Simulation summary

When the band of the Si-O stretch of OH bonded to Al and Si (one mode per cell) at the reacting site before the step Al-O-H* + Hf(NMe2)4 → Al-O-Hf(NMe2)3* + HNMe2 (earlier: AlMe3 monomer binds at O-H and loses Me as CH4, then H2O replaces the grafted group's Me with OH, releasing CH4 (twice)) on α-cristobalite SiO₂(101) slab bearing 4.9 single silanols (≡Si-OH) per square nanometer of surface (cell covering 1.6 square nanometres) is calculated with rev-vdW-DF2 (remark: not checked against measurements; less sure, as it couples to atoms that were held), the infrared intensity (per cell, field normal to the surface) is 18 km/mol.